First-principles data

amorphous HfO2 with 6.7 F per nm², surface F atom (bonded to Hf; accepting an H bond from N; 1.7 Å below the adsorbate-free surface's top heavy atom) beside intact adsorbed N2H4, coverage 0.84 per nm² | PBEsol ΔSCF on r2SCAN+rVV10 geometries (remark: its lab check passed, but had no case like this; one small patch, and a learned potential made the glass; the surface is metastable, as it has a lower form; a bond of the surface opens) | F 1s binding energy (referenced to the vacuum level of the adsorbate-free surface, calibrated to one measured line) 690.76 eV